First-principles data

| crystal | symmetry | system | functional | result |
|---|---|---|---|---|
| LaAgOS | P4/nmm | - | Boltzmann equation in r2SCAN | mean width of the phonons, as a share of their frequency, at 300 K by the Boltzmann equation in r2SCAN 13.52 % |
| tetragonal Ti2Rh3 | I4/mmm, tetragonal | - | DFT-r2SCAN | formation energy -0.76 eV/atom |
| Sr2Al2O5 | Pbca | - | DFT-HSE06 | static dielectric constant 10.5 |
| awaruite (FeNi3) | - | double counting: fixed, bands: r2scan, kelvin: 600 | r2SCAN+DMFT at 600 K with a fixed double counting, paramagnetic, with an assumed rate for phonons | resistivity at 600 K by DMFT 95 μΩ cm |